DFT results

Crystal & Case & Method & Remark & Result \\
\hline
bare W(110) & reaction [C8H17S]* + HfCl4 → Cl* + [C8H17S]HfCl3 at a full inhibitor layer of 1-octanethiol (bound by OctSH → C8H17S* + ½ H2; 6.1 per nm²), 1.48 nm² cell, gas at 10 Pa & transition-state theory on rev-vdW-DF2//r2SCAN+rVV10 & not checked against measurements; from a constrained structure, not a true saddle; the top may be a constrained point on the way into the layer; with estimated vibrations & log10 of the rate constant of the reaction from the adsorbed state in s⁻¹ (250 °C) -41.8 \\
amorphous Al$_{2}$O$_{3}$ with 7.2 OH per nm² after RuCp2 chemisorption by O-H* + RuCp2 → O-Ru(C$_{5}$H$_{5}$)* + CpH & reaction Ru(C5H5)* + H2 → RuH(C5H5)* + H* (with that H on an atom that held the fragment), 1.11 nm² cell & rev-vdW-DF2//r2SCAN+rVV10 & not checked against measurements; one patch of a glass that a learned potential made; the slab has a lower form & transition-state energy (relative to the separated reactants) 0.86 eV; reaction energy (from the separated reactants to the adsorbed products) 0.23 eV \\
bare Cu(111) & reaction NiCp2 → C10H9Ni* + H* (by C-H scission; NiCp2 = bis(cyclopentadienyl)nickel) at a full inhibitor layer of aniline (bound by aniline → C6H6N* + ½ H2; 5.4 per nm²), less one molecule per cell,, 1.48 nm² cell, gas at 10 Pa & transition-state theory on optB88-vdW//r2SCAN+rVV10 & not checked against measurements; with estimated vibrations & Arrhenius activation energy of the reaction from the adsorbed state (250 °C) 3.06 eV; log10 of the rate constant of the reaction from the adsorbed state in s⁻¹ (250 °C) -16.4; log10 of the reverse rate constant in s⁻¹ (250 °C) 7.4; log10 of the reaction probability per collision (250 °C) -27.1 \\
bare cobalt(0001) & reaction Ru(tmm)(CO)3 → C7H5O3Ru* + H* (by C-H scission; Ru(tmm)(CO)3 = tricarbonyl(trimethylenemethane)ruthenium) at a full inhibitor layer of butylphosphonic acid (bound by BuPO3H2 → PC4H10O3* + ½ H2; 5.4 per nm²), less one molecule per cell,, 1.47 nm² cell & r2SCAN+rVV10 & not checked against measurements; the inhibitors move aside, over an unknown barrier & reaction energy (from the separated reactants to the adsorbed products) 1.45 eV \\
wurtzite CoO(0001) with 5.7 bridging OH per nm² (a model of native cobalt oxide) & reaction Si(nPr)(OMe)3 → Si(nPr)(OMe)2* + OMe* (Si(nPr)(OMe)3 = trimethoxy(propyl)silane), 1.40 nm² cell & rev-vdW-DF2//r2SCAN+rVV10 & r2SCAN+rVV10 missed its lab check on barriers; a higher saddle may lie on the way; a lower path may exist; this method nearly closes the oxide's gap & transition-state energy (relative to the separated reactants) -0.50 eV \\
bare Mo(110) & MoO2Cl2 adsorbed on a full inhibitor layer of (dimethylamino)dimethyl(octyl)silane (bound by SiMe2(nOct)(NMe2) → SiC12H28N* + ½ H2; 2.6 per nm²), less one molecule per cell,, 1.54 nm² cell & r2SCAN+rVV10 & not checked against measurements; it binds more strongly between the inhibitors; the adsorbed precursor is ionized, so this holds only at about one per cell & molecular adsorption energy (negative if bound) -1.17 eV \\
clean (100)-oriented TiN surface & reaction MoCl5 → MoCl4* + Cl* at a full inhibitor layer of benzenethiol (bound by PhSH → C6H5S* + ½ H2; 2.8 per nm²), 1.78 nm² cell & optB88-vdW//r2SCAN+rVV10 & not checked against measurements; a lower path may exist; the inhibitors move aside, over an unknown barrier; the top may be a constrained point on the way into the layer & transition-state energy (relative to the separated reactants) -0.81 eV; shift of the transition-state energy by the inhibitor (inhibited less uninhibited surface, each at its best site) 4.26 eV \\
(0001) surface of β-Si$_{3}$N$_{4}$ bearing 6.0 Si-H bonds and 6.0 NH groups per square nanometer & reaction Ru(tmm)(CO)3 → Ru(tmm)(CO)2* + CO (Ru(tmm)(CO)3 = tricarbonyl(trimethylenemethane)ruthenium), 1.50 nm² cell & ωB97M-V//r2SCAN+rVV10 & r2SCAN+rVV10 missed its lab check on barriers; from a constrained structure, not a true saddle & activation barrier (from the adsorbed state) 1.29 eV; transition-state energy (relative to the separated reactants) 0.70 eV \\
bare ruthenium(0001) & reaction [C9H22NO3Si]* + Ru(tmm)(CO)3 → [C9H22NO3Si]Ru(tmm)(CO)2* + CO (Ru(tmm)(CO)3 = tricarbonyl(trimethylenemethane)ruthenium) at a full inhibitor layer of (3-aminopropyl)triethoxysilane (bound by APTES → SiC9H22NO3* + ½ H2; 1.3 per nm²), 1.57 nm² cell, gas at 10 Pa & transition-state theory on r2SCAN+rVV10 & not checked against measurements; from a constrained structure, not a true saddle; the final products' energy is unknown; with estimated vibrations & log10 of the net rate per site in s⁻¹, ignoring competing reactions (150 °C) -23.0; log10 of the net rate per site in s⁻¹, ignoring competing reactions (250 °C) -18.9; log10 of the net rate per site in s⁻¹, ignoring competing reactions (350 °C) -16.0 \\
amorphous HfO$_{2}$ surface bearing 6.7 OH groups per nm² & H2O adsorbed on a full inhibitor layer of butanoic acid (bound by nPrCOOH + OH* → C4H7O2* + H2O; 5.0 per nm²), 1.19 nm² cell & transition-state theory on rev-vdW-DF2//r2SCAN+rVV10 & r2SCAN+rVV10 missed its lab check on layers' densities and losses; one patch of a glass that a learned potential made & Arrhenius activation energy of molecular desorption (250 °C) 0.61 eV; log10 of the rate constant of molecular desorption in s⁻¹ (150 °C) 9.3; log10 of the rate constant of molecular desorption in s⁻¹ (250 °C) 10.7; log10 of the rate constant of molecular desorption in s⁻¹ (350 °C) 11.6; log10 of the rate constant of molecular desorption in s⁻¹ (450 °C) 12.3 \\
amorphous SiO$_{2}$ slab terminated by 4.1 F per nm² & reaction F* + Hf(MeCp)2Me(OMe) → Me* + Hf(MeCp)2F(OMe) (Hf(MeCp)2Me(OMe) = methoxo(methyl)bis(methylcyclopentadienyl)hafnium), 1.45 nm² cell & optB88-vdW//r2SCAN+rVV10 & not checked against measurements; one patch of a glass that a learned potential made; the slab has a lower form & reaction energy (from the separated reactants to the adsorbed products) -1.76 eV; reaction energy (from the separated reactants to the separated products) -0.81 eV; desorption energy of the gaseous product 0.94 eV \\
native oxide of tungsten, modeled as amorphous WO$_{3}$ with 4.1 OH per nm² & reaction O-H* + Mo(MeCp)(CO)2(NO) → O-Mo(CO)2(NO)* + MeCpH (Mo(MeCp)(CO)2(NO) = dicarbonyl(methylcyclopentadienyl)(nitrosyl)molybdenum), 1.46 nm² cell & HSE06-D3(BJ)//r2SCAN+rVV10 & r2SCAN+rVV10 missed its lab check on barriers; a lower path may exist; one patch of a glass that a learned potential made & activation barrier (from the adsorbed state) 0.69 eV; transition-state energy (relative to the separated reactants) -0.06 eV \\